scalar-relativistic r2SCAN run on pair of neutral S and Ga atoms in vacuum, lowest-energy state found, classical scattering from the repulsive branch, Ga incident on S at rest, as a function of laboratory energy (remark: not checked against measurements) finished: nuclear contribution to the stopping cross section at 317 eV = 439 eV Å², nuclear contribution to the stopping cross section at 952 eV = 771 eV Å², nuclear contribution to the stopping cross section at 3175 eV = 1340 eV Å², nuclear contribution to the stopping cross section at 9524 eV = 1910 eV Å²